Simulation summary

Calculations on interstitial H near the interface of amorphous Y2O3 on amorphous SiO2 (3.7 Å into the amorphous Y2O3 from interface 1, bonded to 1 O at charge +1, bonded to 3 Y at charge -1) with TASK (remark: one site in one model; shallow levels aren't counted; includes a wider rearrangement of the stack; its depth differs with its charge) yield a stable charge state at the a-Y2O3 VBM of 1 e and a thermodynamically stable charge state for EF at the a-Y2O3 CBM of -1 e.